Simulation summary

compound, symmetry, case, functional, calculated band-gap energy [eV]
Li2SiWO6, No. 148, R-3 order with 100% unlike pairs, PBEsol0, 5.00